- Al3Au4 (I4/mmm, tetragonal), neutral C_i, 35-atom simulation cell, with respect to the elemental phases: DFT (PBEsol) defect formation energy 2.37 eV